Calculated properties

LiInSeTe (I212121), +0.75% biaxial strain in the (001) plane; DFT-PBE; maximum first-shell Li–neighbour separation r_max: 2.782 Å; strain along the (001) plane normal: -0.871 %